Calculated properties

At the DFT (r2SCAN) level, CsNi2Sb2 (C2/m) shows a phonon-limited resistivity at 300 K along the best direction of 39.66 μΩ cm, a ratio of the highest to the lowest resistivity by direction of 11.01, a phonon-limited resistivity at 77 K by Ziman's formula in r2SCAN of 13.57 μΩ cm, a rise of the phonon-limited resistivity with temperature at 300 K in r2SCAN of 0.34 % per K, a Drude lifetime of the electrons at 300 K in r2SCAN of 9.1 fs and a plasma energy in r2SCAN of 2.97 eV.